{"formula": "silicon (100)-(2×1) with a single fluorine on each dimer atom", "case": "etch step (*Si)2(*SiF)Si• + IF5(g) → (*Si)2(*SiF)SiF + IF4(g) (the dangling bond taking F from IF5), 1.18 nm² cell", "xc": "HSE06-D3(BJ)//r²SCAN+rVV10 with a ωB97M-V cluster correction", "remark": "r2SCAN+rVV10 missed its lab check on barriers; semilocal DFT tends to lower or remove radicals' barriers", "intrinsic activation energy (relative to the adsorbed reactant) [eV]": 0.52, "energy of the TS referenced to the separated reactants [eV]": 0.01, "reverse reaction barrier with the products still adsorbed [eV]": 2.21, "effective barrier including desorption, defined as the largest rise from any state to a later state [eV]": 0.52}
{"formula": "α-cristobalite SiO2(101) with 4.9 single silanols per nm²", "case": "reaction O-TaCl4* + H2O → O-TaCl3(OH)* + HCl (co-reactant's ligand exchange; following O-H* + TaCl5 → O-TaCl4* + HCl; the grafted Ta is bonded to one O and one OH of the surface), 1.63 nm² cell", "xc": "ωB97M-V//r²SCAN+rVV10", "remark": "r2SCAN+rVV10 missed its lab check on barriers; a lower path may exist", "activation barrier from the adsorbed state [eV]": 1.08, "apparent barrier referenced to separated reactants [eV]": -0.09, "reverse activation barrier measured from the adsorbed final state [eV]": 0.21, "energetic span of the reaction path, desorption included (largest rise from any state to a later one) [eV]": 1.26}
{"formula": "otherwise H-covered Si(001)-2×1", "case": "reaction Cl* + H* → HCl(g) (recombinative desorption) at the two atoms of one dimer (Ge-Cl and Ge-H), 2.36 nm² cell", "xc": "RPBE//r²SCAN+rVV10", "remark": "r2SCAN+rVV10 missed its lab check on barriers; no saddle was found", "activation energy [eV]": 1.57}
{"formula": "AlN(0001), with NH2 on three in four of the top Al atoms and NH3 on the rest, carrying the product of N-H* + Mo(NtBu)2(NMe2)2 → N-Mo(NtBu)2(NMe2)* + HNMe2", "case": "reaction Mo(NtBu)2(NMe2)* + H2 → MoH(NtBu)(NHtBu)(NMe2)*, 1.00 nm² cell", "xc": "ωB97M-V//r²SCAN+rVV10", "remark": "not checked against measurements; the polar slab has an unscreened field; the precursor's own reaction is doubtful", "Ea from the adsorbed state [eV]": 2.14, "transition-state energy referenced to the reactants at infinite separation [eV]": 2.01, "E(adsorbed products) − E(separated reactants) [eV]": 0.59}